{"formula": "IrZn2Ge(0001)", "sg": "P6_3/mmc", "case": "film 4.1 angstroms in thickness", "xc": "r2SCAN", "mean distance to the nearest neighbour [Å]": 2.476, "distance between the film's outermost nuclei [Å]": 2.553, "shortest distance between two atoms [Å]": 2.399}
{"formula": "CdSnZn2O4", "sg": "Pm", "case": "neutral zinc-on-tin antisite defect, supercell of 32 atoms", "xc": "r²SCAN+D3(BJ)", "remark": "doubtful: a label or description may not fit the structure that was computed", "mean outward shift of the defect site's first shell of neighbours [Å]": 0.073, "largest shift of a host atom [Å]": 0.331}
{"formula": "BaCu2Se2", "sg": "P-3m1", "case": "(11-20) surface, 8.3 Å film", "xc": "HISS+SOC", "electron affinity [eV]": 2.0}
{"formula": "LaAg3Al", "sg": "I4mm", "xc": "LDA", "remark": "doubtful: it includes the strain energy of another functional's geometry", "formation energy [eV per atom]": -0.2}
{"formula": "CdMg3Zn2O6", "sg": "Cm", "xc": "MACE-MPA-0+D3(BJ) (machine-learned potential)", "bulk modulus [GPa]": 120}
{"formula": "TaVMo", "sg": "P4/nmm", "case": "(100) surface, 4.7 Å film", "xc": "r2SCAN", "surface energy [J/m²]": 3.1}
{"formula": "CrZrTaC3(010)", "sg": "Imm2", "case": "film 8.9 angstroms in thickness", "xc": "HSE06", "density of states within about 0.2 eV of the Fermi level [states/eV per atom]": 0.159, "spin polarisation near the Fermi level [%]": 11.05, "largest spin moment on one atom [μB]": 2.622}
{"formula": "Heusler MnRu2Ga", "sg": "Fm-3m", "case": "Pb substituting for Ga, 1 in 8", "xc": "SevenNet-l3i5 (machine-learned potential)", "remark": "not the ground state", "substitution energy [eV]": 2.0}
{"formula": "Ti2ZnO", "sg": "Cmcm", "xc": "PBEsol", "remark": "without LO-TO splitting", "highest zone-center phonon frequency [cm⁻¹]": 542}
{"formula": "2H-NbSe2", "sg": "P63/mmc", "case": "Sc substituting for Nb, 25% Sc", "xc": "r2SCAN", "density of states within about 0.4 eV of the Fermi level [states/eV per atom]": 0.749}
{"formula": "Ta3Au", "sg": "P4/mmm", "case": "(110) surface, 9.5 Å film", "xc": "r2SCAN", "computed band gap [eV]": 0.0, "experiment": "bulk Ta3Au (A15, Pm-3n): band gap = 0 eV (a metal, no gap)"}
{"formula": "Ba4Ge2O", "sg": "P2_1/m", "case": "lead incorporated on the germanium sublattice (site 1 of 2), 1 of 8 replaced", "xc": "r²SCAN+SOC", "remark": "doubtful: it includes the strain energy of another functional's geometry", "substitution energy [eV]": -0.3}
{"formula": "TiRuFeGe", "sg": "F-43m", "xc": "r²SCAN+rVV10", "computed smallest direct gap [eV]": 0.460}
{"formula": "ordered Ta0.5Nb0.5W0.5Mo0.5", "sg": "Cmm2", "case": "neutral niobium vacancy, supercell of 36 atoms", "xc": "HSE06", "density of states within about 0.4 eV of the Fermi level [states/eV per atom]": 0.592}
{"formula": "TiTa2NbC4(110)", "sg": "P4mm", "case": "film 6.6 angstroms in thickness", "xc": "r2SCAN", "surface energy [J/m²]": 1.6}
{"formula": "TiMo2Al2(100)", "sg": "P4/mbm", "case": "film 13.5 angstroms in thickness", "xc": "HSE06", "density of states within about 0.2 eV of the Fermi level [states/eV per atom]": 0.342}
{"formula": "YbAgGe", "sg": "P-62m", "xc": "MACE-MPA-0 (machine-learned potential)", "elastic constant C44 [GPa]": 42.83, "Poisson's ratio (Hill average)": 0.281, "longitudinal speed of sound in a polycrystal [km/s]": 3.357, "transverse speed of sound in a polycrystal [km/s]": 1.852, "elastic Debye temperature [K]": 221.1, "experiment": "C44 = 34.4 GPa (ZrNiAl type, single crystal, 4.2 K, ultrasonic phase comparison)"}
{"formula": "MoSTe", "sg": "Pnma", "xc": "HSE06+D3(BJ)", "computed widest gap near the Fermi level [eV]": 1.076, "computed gap between filled and empty levels [eV]": 1.076}
{"formula": "Pt5Se9Te", "sg": "Cm", "case": "sheet, 1 layer", "xc": "rVV10", "formation energy [eV per atom]": -0.2}
{"formula": "Pt3In7", "sg": "Im-3m", "xc": "r²SCAN+SOC", "density of states within about 0.4 eV of the Fermi level [states/eV per atom]": 0.255}
{"formula": "YCuSi3", "sg": "P2/m", "xc": "HSEsol", "computed band gap [eV]": 0.0}
{"formula": "In3N2P", "sg": "Cmc2_1", "case": "cadmium incorporated on the indium sublattice (site 3 of 3), 1 of 12 replaced", "xc": "PBEsol", "density of states within about 0.4 eV of the Fermi level [states/eV per atom]": 0.122}
{"formula": "Al26TeP27", "sg": "F-43m", "xc": "r2SCAN", "lattice constant a [Å]": 16.51}
{"formula": "Ca2FeIrO6", "sg": "C2/m", "case": "neutral iron vacancy, supercell of 40 atoms", "xc": "r²SCAN+rVV10", "remark": "not the ground state", "density of states within about 0.4 eV of the Fermi level [states/eV per atom]": 0.230, "spin polarisation near the Fermi level [%]": 12.10, "net spin moment of the cell [μB]": 25.78, "largest spin moment on one atom [μB]": 3.982}
{"formula": "Lu2C3N6", "sg": "R-3c", "case": "scandium incorporated on the lutetium sublattice, 1 of 8 replaced", "xc": "PBEsol", "computed widest gap near the Fermi level [eV]": 3.642, "computed gap between filled and empty levels [eV]": 3.642}
{"formula": "CsHgFCl2", "sg": "P21/m", "case": "(010) surface, 6.7 Å film", "xc": "MS-B86bl", "remark": "doubtful: the cells may differ in a second way, such as a distortion that only some of them made, so their differences needn't come from the stated change", "electron affinity [eV]": 2.8}
{"formula": "CoSeCl", "sg": "C2/m", "xc": "r²SCAN+rVV10", "bulk modulus [GPa]": 40}
{"formula": "Sr2Ag(010)", "sg": "C2/m", "case": "film 8.6 angstroms in thickness", "xc": "PET-OMAD-S (machine-learned potential)", "surface energy [J/m²]": 0.5}
{"formula": "Ga2Se5", "sg": "I4/m", "xc": "PBEsol", "remark": "doubtful", "hole mass (harmonic mean over directions) [m_e]": 0.535}
{"formula": "SrRh2Zn2", "sg": "Fmmm", "case": "cadmium incorporated on the zinc sublattice (5-fold site), 1 of 12 replaced", "xc": "PBEsol", "density of states within about 0.4 eV of the Fermi level [states/eV per atom]": 0.644}
{"formula": "2H beta-GaSe", "case": "cobalt incorporated on the selenium sublattice, 1 of 16 replaced", "xc": "optPBE-vdW", "largest spin moment on one atom [μB]": 1.262}
{"formula": "Ti2WNi", "sg": "Fm-3m", "case": "zirconium incorporated on the titanium sublattice, 1 of 16 replaced", "xc": "SOGGA", "remark": "doubtful: it includes the strain energy of another functional's geometry", "substitution energy [eV]": 0.5}